Simulation summary

NiCo2FeMn (Fmm2) (-1.2% biaxial strain in the (001) plane) was studied in DFT-PBEsol, where its a equals 2.760 Å, its unit cell dimension b equals 3.839 Å, its lattice constant c equals 19.77 Å, its ρ equals 9.111 g/cc, its average nearest-neighbour interatomic distance equals 2.364 Å and its shortest Co–neighbor distance in the first coordination shell equals 2.364 Å.

Within DFT-PBEsol, Ru5Mn (Amm2) is found to have a mean atomic volume of 12.9 Å^3/atom.